Simulation summary

WMoSe3Te, sheet by HSE03 (remark: doubtful) => E_vac − E_CBM 3.9 eV